Compound; System; Method; Remark; Theoretical median Γ-point band gap including tail states [eV]
amorphous-phase Hf₂Si₂O₅N₂; over 5 realizations of a 110-atom cell; PBE0-D3(BJ) on r²SCAN+rVV10 geometries; a learned potential made the glass; 5.04
amorphous-phase Na₂Si₂O₅; over 5 realizations of a 108-atom cell; PBE0-D3(BJ) on r²SCAN+rVV10 geometries; a learned potential made the glass; 6.00